* Ba2SO5 (C2/m, monoclinic): DFT-PBE average distance d_avg from Ba to the 3 nearest atoms 2.579 Å